DFT results

With PBE, we obtain for the (100) face of Ni₂Si (dinickel silicide) [Pnma] (10.0 Å film) a surface energy σ of 1.76 J m-2.